| Formula | System | Method | Remark | Result |
|---|---|---|---|---|
| pristine amorphous HfO2 | MoCl5 adsorbed on a full inhibitor layer of (dimethylamino)trimethylsilane (bound by SiMe3(NMe2) → SiC3H9* + C2H6N*; 0.8 per nm²), 1.19 nm² cell, gas at 10 Pa | transition-state theory on optB88-vdW//r2SCAN+rVV10 | not checked against measurements; one patch of a glass that a learned potential made; with estimated vibrations | log10 of the equilibrium fractional coverage by the intact molecule, ignoring reactions (400 °C) 0.0 |
| (111)-oriented CoSi2 with a bare surface ending in the atomic planes Si, Co, Si | surface Co atom (bonded to H and 7 Si; 0.5 Å below the adsorbate-free surface's top heavy atom) beside reacted HI (split into I (on Co and Si) and H (on Co)), coverage 0.91 per nm² | RPBE ΔSCF on r2SCAN+rVV10 geometries | its lab check passed, but had no case like this; its calibration, in a metal, may not carry over; other products may be lower | core-level Co 2p3/2 binding energy (from the Fermi level, calibrated to one measured line) 778.56 eV |
| Si(NH2)(OH)2-NH2 + H3PO4 reaction in water (Si–N bond breaking, silicon nitride cluster model) | 3 further explicit waters, etchant at 1 mol/L, associative path | r2SCAN-D4/SMD//B3LYP-D4 | this method missed its lab check; ωB97M-V's Si-N barriers are far below those from measured etch rates | Gibbs energy barrier at 25 °C (largest rise from the reactants or any minimum reached first) 35.8 kJ/mol; log10 of the Eyring rate per bond in s⁻¹ (25 °C, 1 mol/L of etchant) 6.5 |
| Ru (0001), bare | reaction Si(OH)(OtBu)3 → Si(OtBu)3* + OH* (Si(OH)(OtBu)3 = tris(tert-butoxy)(hydroxy)silane), 1.01 nm² cell | optB88-vdW//r2SCAN+rVV10 | r2SCAN+rVV10 missed its lab check on barriers; a lower path may exist; crowded by its periodic images | activation barrier (from the adsorbed state) 1.08 eV; transition-state energy (relative to the separated reactants) -0.62 eV |